Computed values

isolated neutral Xe–Pb diatomic system, lowest-energy state found, classical scattering from the repulsive branch, as a function of c.m. collision energy by scalar-relativistic PBE0 (remark: not checked against measurements) -> momentum-transfer cross section (at 100 eV) 6.47 Å², momentum-transfer cross section (at 300 eV) 4.13 Å², momentum-transfer cross section (at 1000 eV) 2.39 Å², momentum-transfer cross section (at 3000 eV) 1.32 Å²
amorphous multicomponent oxide with In, Ga and Zn cations in a mole ratio of 1:3:6, In atom (neighbours O at 2.03, 2.14, 2.34 and 2.59 Å; H at 1.73 Å; nearest metal Zn at 3.16 Å; 1.73 Å from the defect) at an O vacancy holding one H (charge -1; as H on metal; the missing O was bonded to 1 In and 2 Zn; nearest metals Zn at 1.8 Å, In at 2.1 Å, Zn at 2.8 Å, Zn at 2.8 Å and Zn at 3.0 Å) by HSE06 ΔSCF on r2SCAN geometries (remark: not checked against measurements; a learned potential made the glass; it may ionize in a larger cell; metals trap two of the electrons, and in HSE06 such forms are almost never as stable as charge +1; without the cell's charged background, about 0.2 eV higher per unit of positive charge) -> core-level In 3d binding-energy shift (relative to its element's mean in the defect-free film) 0.03 eV
initially bare Si0.5Ge0.5(100), with buckled dimers (p(2×2)), after adsorbing 6.5 F per nm², in-plane supercell area: 1.23 nm2 by r2SCAN+rVV10 (remark: a rebuilt layer, which a real surface needn't reach; from a provisional projection; one random arrangement of the alloy) -> mean ICOHP of the intact back bonds to Ge, Si before the modification (surface Si bonded to 1 F of the added atoms) -5.48 eV, mean ICOHP of the intact back bonds to Ge, Si after the modification (surface Si bonded to 1 F of the added atoms) -5.41 eV
Zn atom inserted into amorphous ZrO2, charge state +2, averaged over cells by HSE06 on r2SCAN geometries (remark: not checked against measurements; a learned potential made the glass) -> barrier to migrate 10 Å from its lowest site 2.97 eV
ZrO2 in the tetragonal P42/nmc structure with Y replacing 6.25% of the cations, charge-balanced by vacancies on 1.56% of the O sites, ε_xx = ε_yy = +1% referred to the polar phase's (001) plane, this phase's own lowest-energy orientation, one SQS realization, Zr30Y2O63 by HSE06 on r2SCAN+rVV10 geometries (remark: not checked against measurements) -> theoretical band gap (counting any defect levels) 5.51 eV
Te-doped 4H-SiC (P6₃mc, 3.0×10²¹ cm⁻³, 6.25% of Si sites substituted), periodic supercell, dopant charge state q = 0, k site next to 4 C, undoped r2SCAN cell parameters, site point group C_s, SOC not included by LAK on r2SCAN geometries (remark: not checked against measurements; its carriers are neither clearly free nor bound) -> shift of the valence band edge on doping (aligned at the host's cores) -0.128 eV, spectral weight kept by the valence band edge 92 %, share of the valence band edge on Te 2.4 %
alpha-AlF3, zinc interstitial by DFT-HSE06 (remark: a lower state may be missing; this method missed its lab check on levels) -> zero phonon line (hole capture at charge +1) 6.46 eV, relaxation energy (hole capture at charge +1) 2.03 eV, mean phonon energy (hole capture at charge +1) 57 meV, lower bound on the Huang Rhys factor (hole capture at charge +1) 35.4, classical barrier to nonradiative capture (hole capture at charge +1) 2.42 eV, emission peak if radiative (hole capture at charge +1) 4.43 eV
amorphous Si2N2O with 1.7 NH2, 3.4 OH and 3.4 NH per nm², reaction O-[C3H9Si]* + HfCl4 → O-HfCl3* + [C3H9Si]Cl at a full inhibitor layer of (dimethylamino)trimethylsilane (bound by SiMe3(NMe2) + H* → SiC3H9* + C2H7N; 2.5 per nm²), less one molecule per cell,, 1.18 nm² cell, gas at 10 Pa by transition-state theory on rev-vdW-DF2//r2SCAN+rVV10 (remark: not checked against measurements; its edge-sharing tetrahedra may be unusually reactive; one patch of a glass that a learned potential made; the slab has a lower form; with estimated vibrations) -> log10 of the rate constant of the reaction from the adsorbed state in s⁻¹ (250 °C) -2.8
surface-bound SiHBr on (210)-oriented TiSi (silicon termination, axial lengths b < c < a) by rev-vdW-DF2 -> net Bader charge on the adsorbate -0.63 e, work function change on adsorption (one adsorbate per 0.97 nm²) 0.16 eV, highest harmonic wavenumber of the adsorbate 1639 cm-1
aqueous reaction H3PO4 + In(OH)2(OGa(OH)2(H2O))(H2O) → P(O)(OH)2(OIn(OH)2(H2O)) + Ga(OH)3(H2O), 1 molar in pure water, molecules treated as undissociated, explicit solvent omitted by r2SCAN-D4/SMD//B3LYP-D4 (remark: checked against only a few measurements) -> Gibbs energy of reaction at 25 °C -6.0 kJ/mol
clean (0001) facet of Co, reaction HfCl4 → HfCl3* + Cl* at a full inhibitor layer of acetylacetone (enol) (bound by Hacac → C5H7O2* + ½ H2; 2.7 per nm²), at a gas pressure of 10 Pa, in a 1.47 nm² simulation cell by transition-state theory on rev-vdW-DF2//r2SCAN+rVV10 (remark: not checked against measurements; from a constrained structure, not a true saddle; the inhibitors move aside, over an unknown barrier; the product can fall back, so it assumes a further step that takes 1 s; the top may be a constrained point on the way into the layer; with estimated vibrations) -> log10 of the net rate per site in s⁻¹, ignoring competing reactions (150 °C) -5.1, log10 of the net rate per site in s⁻¹, ignoring competing reactions (250 °C) -6.5, log10 of the net rate per site in s⁻¹, ignoring competing reactions (350 °C) -7.4
reaction Mo((CH3)3CN)2(N(CH3)2)(NH3)* → Mo((CH3)3CN)2(N(CH3)2)* + NH3* on Mo/N-terminated β-Mo2N(001) by rev-vdW-DF2 (remark: this method missed its lab check; the program warned about an electronic state; the barrier may be too low, as DFT didn't follow the whole path) -> activation barrier from the adsorbed reactant 0.13 eV
glassy Ga2O3, Ga atom (neighbours O at 1.81, 1.85, 1.85 and 1.87 Å; nearest metal Ga at 2.90 Å; 4.75 Å from the defect) at an O vacancy holding one H (charge 0; as H on metal; the missing O was bonded to 3 Ga; nearest metals Ga at 1.7 Å, Ga at 1.8 Å, Ga at 2.1 Å, Ga at 3.4 Å and Ga at 3.4 Å) by LAK on r2SCAN geometries (remark: a learned potential made the glass; this form is never the stable one in HSE06) -> net s spin on the atom (in its PAW sphere) 0.002 electrons, net p spin on the atom (in its PAW sphere) 0.003 electrons, net d spin on the atom (in its PAW sphere) 0.001 electrons
one HF molecule on free-standing monolayer h-BN with a triangular nine-atom hole (six B and three N) whose 9 rim atoms each carry one H by rev-vdW-DF2 on r2SCAN+rVV10 geometries (remark: r2SCAN+rVV10 missed its lab check on the few such cases measured; a lower path may be missing; partly strain, at r2SCAN+rVV10's lattice constant; only a gas that has settled in a well meets a barrier) -> energy relative to the free gas (at the transition state for passing through) -0.143 eV
W (space group Im-3m, #229), tensile axis ∥ [221], all other σ_ij = 0 by DFT-r2SCAN -> strain energy (at 15% tensile strain) 296.7 meV/atom, strain energy (at 17.5% tensile strain) 380.1 meV/atom, strain energy (at 20% tensile strain) 469.0 meV/atom, strain energy (at 22.5% tensile strain) 562.2 meV/atom, strain energy (at 25% tensile strain) 658.2 meV/atom, strain energy (at 27.5% tensile strain) 754.9 meV/atom
MoF6(ads) → MoF5(ads) + F(ads) on Mo(110) at a B precoverage of 23.2 nm⁻², periodic surface cell of 1.12 square nanometres by r2SCAN+rVV10//rev-vdW-DF2 (remark: the same calculation in rev-vdW-DF2 missed its lab check on clean surfaces' barriers; only an estimate, as no saddle converged; the clean surface's value is doubtful) -> energy of the transition state less that on the clean surface, both relative to the gas 1.86 eV